We ran PET-OMat-S (machine-learned potential) on MgCdHgTe3 (P3m1) and found that its shear modulus (Hill average) is 12.71 GPa, its Young's modulus (Hill average) is 33.91 GPa, its elastic constant C11 is 55.51 GPa, its elastic constant C12 is 26.16 GPa, its elastic constant C13 is 21.69 GPa and its elastic constant C33 is 56.80 GPa.